Computed values

[r2SCAN+rVV10] cubic Mg3SnO (Pm-3m, No. 221): density ρ = 4.24 g/cm^3, signed distance to the hull of all other phases (positive above) = 194 meV per atom, E_coh per atom = 3.53 eV atom⁻¹, total density of states (TDOS) at E_F = 0.08 per eV per atom
[r2SCAN] monoclinic Cu3RuO4 (P2/m, No. 10): largest local moment = 1.05 μ_B, μ_0M_s = 0.13 T, absolute DOS spin polarization at E_F = 88 %, energy of the lowest non-ferromagnetic order relative to the ferromagnetic state = -31 meV per magnetic atom
[r2SCANh] Li6Mg6GaAlP8 (I-4m2): theoretical band-gap energy (incl. SOC) = 1.98 eV, density ρ = 2.19 g/cm^3, signed distance to the hull of all other phases (positive above) = 78 meV per atom
[r2SCAN+rVV10] PaAs (Fm-3m): average volume per atom = 23.9 Å³/atom
[r2SCAN+U+rVV10] NaFeO(SeO3) (P212121): density ρ = 4.15 g/cm^3
[r2SCAN+rVV10] triclinic WSe3 (P1, No. 1): density ρ = 7.71 g/cm^3, signed distance to the hull of all other phases (positive above) = 26 meV per atom, E_coh per atom = 4.56 eV atom⁻¹
[PBEsol] TiNbFe4Sn2 (P4/mmm): average volume per atom = 13.7 Å³/atom
[r2SCAN+U] orthorhombic BeAlMoO4 (Pnma, No. 62): average volume per atom = 9.5 Å³/atom